Q: What does DD-r²SCANH with spin-orbit coupling give for La3NS3 [Pnma]?
A: The lowest direct band-to-band transition energy minus band gap in DD-r2SCANH is 0.04 eV.

Q: What does DD-r²SCANH with spin-orbit coupling give for UAl₂O₆ [P4₂/mnm]?
A: The lowest direct band-to-band transition energy minus band gap in DD-r2SCANH is 0.08 eV.

Q: What does DD-r²SCANH with spin-orbit coupling give for vacancy-ordered double perovskite HfRb₂Br₆ [Fm-3m]?
A: The lowest direct band-to-band transition energy minus band gap in DD-r2SCANH is 0.00 eV.

Q: What does DD-r²SCANH with spin-orbit coupling give for Cs₂GeCl₄ [Fmm2]?
A: The lowest direct band-to-band transition energy minus band gap in DD-r2SCANH is 0.03 eV.